Computed values

Formula  Symmetry  Case  Functional  Remark  ω_max(Γ) [1/cm]
AlBP2  P-4m2, tetragonal  +1% biaxial strain in the (001) plane  r²SCAN  without LO-TO splitting  665
AsCTiW  P6_3mc, hexagonal  -  GGA-PBEsol  without LO-TO splitting  662
Zn5S3Te2  R3m  -  Stillinger-Weber (force field)  without LO-TO splitting  442
Ta2PtPd  Cmmm  +1% biaxial strain in the (001) plane  optB88-vdW  without LO-TO splitting  188